With HSE06 on r²SCAN geometries, we obtain for a Zn atom (neighbours O at 1.92, 1.94, 2.01 and 2.11 Å; nearest metal Zn at 2.67 Å; 2.46 Å from the defect) at an O vacancy (charge +2; the missing O was bonded to 5 Zn; nearest metals Zn at 2.0 Å, Zn at 2.1 Å, Zn at 2.1 Å, Zn at 2.5 Å and Zn at 2.5 Å) in a-InZnO (In:Zn = 1:2) (remark: such values missed their lab check; a learned potential made the glass; includes a lasting rearrangement of the glass) a ⁶⁷Zn quadrupolar coupling constant C_Q of 22.3 MHz and a ηQ of 0.86.
Calculations on a Zn atom (bonded to 4 O at 1.88 to 2.13 Å) in amorphous indium gallium zinc oxide with an atomic ratio of In:Ga:Zn = 1:3:6 (pristine, quenched model 6) with HSE06 on r²SCAN geometries (remark: such values missed their lab check; a learned potential made the glass) yield a ⁶⁷Zn quadrupolar coupling constant C_Q of 32.4 MHz.
Calculations on a Zn atom (bonded to 4 O; 3.86 Å from the defect) at interstitial H (charge -1; as a hydroxyl; nearest metals Zn at 2.4 Å, Zn at 2.4 Å, Zn at 2.5 Å, Zn at 2.6 Å and Zn at 2.6 Å) in a-InZnO (In:Zn = 1:5) with LAK on r²SCAN geometries (remark: such values missed their lab check; a learned potential made the glass; it may ionize in a larger cell; metals trap two of the electrons, and in HSE06 such forms are almost never as stable as charge +1; includes a lasting rearrangement of the glass) yield a ⁶⁷Zn quadrupolar coupling constant C_Q of -16.5 MHz.
With HSE06 on r²SCAN geometries, we obtain for a Zn atom (bonded to 4 O at 1.89 to 2.11 Å) (the 2nd highest in coupling of 3 such) in a-GaZnO (Ga:Zn = 1:5) (pristine, quenched model 3) (remark: such values missed their lab check; a learned potential made the glass) a ⁶⁷Zn quadrupolar coupling constant C_Q of -22.0 MHz.
Calculations on a Zn atom (bonded to 4 O; 3.32 Å from the defect) at interstitial H (charge -1; as H on metal; nearest metals Zn at 1.6 Å, Zn at 1.8 Å, Ga at 3.1 Å, Ga at 3.2 Å and Zn at 3.3 Å) in a-GaZnO (Ga:Zn = 1:1) with HSE06 on r²SCAN geometries (remark: such values missed their lab check; a learned potential made the glass; usually not the lowest form at this charge) yield a ⁶⁷Zn quadrupolar coupling constant C_Q of 32.6 MHz.
With HSE06 on r²SCAN geometries, we obtain for a Zn atom (with a share of the trapped electrons; neighbours O at 1.98, 2.06 and 2.13 Å; nearest metal Ga at 2.44 Å; 1.72 Å from the defect) at an O vacancy holding one H (charge -1; as H on metal; the missing O was bonded to 2 Ga and 2 Zn; nearest metals Ga at 1.6 Å, Zn at 1.7 Å, Zn at 2.0 Å, Ga at 2.5 Å and Zn at 3.4 Å) in amorphous InGaZnO4 quenched at 3 K/ps (remark: such values missed their lab check; a learned potential made the glass; it may ionize in a larger cell; metals trap two of the electrons, and in HSE06 such forms are almost never as stable as charge +1) a ⁶⁷Zn quadrupolar coupling constant C_Q of 21.0 MHz and a ηQ of 0.12.
With r2SCAN meta-GGA, we obtain for a Zn atom (bonded to 4 O; 3.23 Å from the defect) at interstitial H (charge -1; as H on metal; nearest metals Ga at 1.6 Å, Zn at 2.0 Å, Ga at 3.1 Å, Zn at 3.1 Å and Zn at 3.2 Å) in a-GaZnO (Ga:Zn = 5:1) (remark: such values missed their lab check; a learned potential made the glass; usually not the lowest form at this charge; includes a lasting rearrangement of the glass) a ⁶⁷Zn quadrupolar coupling constant C_Q of -14.3 MHz and a ηQ of 0.88.
Calculations on a Zn atom (bonded to 4 O; 3.11 Å from the defect) at interstitial H (charge +1; as a hydroxyl; nearest metals Zn at 2.4 Å, Zn at 2.4 Å, Zn at 2.6 Å, In at 2.6 Å and In at 2.9 Å) in amorphous In-Zn oxide (In:Zn = 1:3) with r2SCAN meta-GGA (remark: such values missed their lab check; a learned potential made the glass) yield a ⁶⁷Zn quadrupolar coupling constant C_Q of 12.6 MHz and a ηQ of 0.50.
Calculations on a Zn atom (bonded to 4 O; 3.65 Å from the defect) at interstitial H (charge -1; as a hydroxyl; nearest metals Zn at 2.4 Å, Zn at 2.4 Å, Zn at 2.7 Å, Zn at 2.9 Å and Ga at 3.3 Å) in a-GaZnO (Ga:Zn = 1:2) with HSE06 on r²SCAN geometries (remark: such values missed their lab check; a learned potential made the glass; metals trap two of the electrons, and in HSE06 such forms are almost never as stable as charge +1; includes a lasting rearrangement of the glass) yield a ⁶⁷Zn quadrupolar coupling constant C_Q of -8.8 MHz.
With LAK on r²SCAN geometries, we obtain for a Zn atom (bonded to 4 O; 2.99 Å from the defect) at an O vacancy (charge +2; the missing O was bonded to 2 Ga and 1 Zn; nearest metals Zn at 1.8 Å, Ga at 2.1 Å, Ga at 2.6 Å, Zn at 3.0 Å and Ga at 3.3 Å) in a-GaZnO (Ga:Zn = 2:1) (remark: such values missed their lab check; a learned potential made the glass; the sign means little, as η is near 1) a ⁶⁷Zn quadrupolar coupling constant C_Q of 20.4 MHz.
With r2SCAN meta-GGA, we obtain for a Zn atom (bonded to 4 O at 1.92 to 2.04 Å) in a-InZnO (In:Zn = 2:1) (pristine, quenched model 5) (remark: such values missed their lab check; a learned potential made the glass) a ⁶⁷Zn quadrupolar coupling constant C_Q of 17.8 MHz and a ηQ of 0.20.
Calculations on a Zn atom (bonded to 4 O; 3.94 Å from the defect) at an O vacancy (charge 0; the missing O was bonded to 3 In; nearest metals In at 1.9 Å, In at 2.0 Å, In at 2.6 Å, Ga at 2.7 Å and Ga at 3.2 Å) in amorphous indium gallium zinc oxide with an atomic ratio of In:Ga:Zn = 2:1:3 with LAK on r²SCAN geometries (remark: such values missed their lab check; a learned potential made the glass) yield a ⁶⁷Zn quadrupolar coupling constant C_Q of 12.2 MHz.
Calculations on a Zn atom (bonded to 4 O and 1 H; to 4 O without the defect; 1.53 Å from the defect) at an O vacancy holding two H (charge +2; as one H on metal and a hydroxyl; the missing O was bonded to 2 Ga and 2 Zn; nearest metals Zn at 1.5 Å, Ga at 1.9 Å, Zn at 2.2 Å, Ga at 2.3 Å and Ga at 3.3 Å) in amorphous indium gallium zinc oxide with an atomic ratio of In:Ga:Zn = 1:3:2 with HSE06 on r²SCAN geometries (remark: such values missed their lab check; a learned potential made the glass) yield a ⁶⁷Zn quadrupolar coupling constant C_Q of -20.2 MHz.
Calculations on a Zn atom (bonded to 4 O; 2.48 Å from the defect) (the higher in coupling of 2 such) at interstitial H (charge -1; as a hydroxyl; nearest metals Zn at 2.5 Å, Zn at 2.5 Å, Zn at 2.5 Å, Zn at 2.8 Å and Ga at 3.2 Å) in amorphous indium gallium zinc oxide with an atomic ratio of In:Ga:Zn = 1:1:4 with HSE06 on r²SCAN geometries (remark: such values missed their lab check; a learned potential made the glass; it may ionize in a larger cell; metals trap two of the electrons, and in HSE06 such forms are almost never as stable as charge +1) yield a ⁶⁷Zn quadrupolar coupling constant C_Q of 20.2 MHz.